Computed values

| Compound | System | Theory | Remark | Transition-state energy relative to the separated reactants [eV] | Reaction barrier from the adsorbed state [eV] | Change in transition-state energy on inhibition, inhibited minus uninhibited, most favourable site on each surface [eV] |
|---|---|---|---|---|---|---|
| dried amorphous SiO2, with strained, exposed Si and 1.4 free OH per nm² | reaction Ru(tmm)(CO)3 → Ru(tmm)(CO)2* + CO (Ru(tmm)(CO)3 = tricarbonyl(trimethylenemethane)ruthenium) at a full inhibitor layer of aniline (bound by aniline → C6H6N* + H*; 1.4 per nm²), 1.45 nm² cell | r2SCAN+rVV10 | not checked against measurements; an unconfirmed saddle; one patch of a glass that a learned potential made; the slab has a lower form | 1.14 | 1.82 | 0.00 |